Task: estimate the r2SCAN+rVV10 result for an adsorbed Nb monomer at a type-B step (triangular microfacet) on Pd(111) (remark: this method missed its lab check on metal adatoms; the adatom is metastable, as it's lower once it enters or rearranges the surface; the slab's magnetism may be an artefact).
Answer: adatom binding energy at the foot of the step, relative to the free atom (negative if bound) -7.393 eV

Q: What does LC-ωPBE-D3(BJ)/SMD//B3LYP-D4 with no outer waters give for the aqueous equilibrium [Ru(OH)4(H2O)2] + C5H8O2 ⇌ [Ru(C5H7O2)(OH)3(H2O)] + 2 H2O (ligand, in any protonation state: acetylacetonate) (remark: not checked against measurements, and ωB97M-V/SMD's mean absolute error on binding constants is 9.3 log units)?
A: The log Keq at 25 °C is 7.2.